The reaction O-H* + SbI3 → O-SbI2* + HI (first ligand exchange) on α-cristobalite SiO2(101) with 4.9 single silanols per nm² (1.63 nm² cell) was studied in transition-state theory on ωB97M-V//r2SCAN+rVV10 with a CCSD(T) cluster correction (remark: r2SCAN+rVV10 missed its lab check on barriers; a higher saddle may lie on the way), where its log10(k/s⁻¹) from the adsorbed state at 300 °C equals 2.5 and its log10(k/s⁻¹) from the adsorbed state at 400 °C equals 3.9.